First-principles data

* O-site H (H_O) in an amorphous InGaZnO4 model cooled at 270 K/ps, E_F − E_CBM = 0, vs. ½O2 and ½H2: HSE06 hybrid DFT (remark: a learned potential made the glass; not checked against measurements; some of its traps are shallow in r2SCAN, and may ionise in a larger cell) standard deviation of the site-dependent formation energy for the charge state q = -1 0.63 eV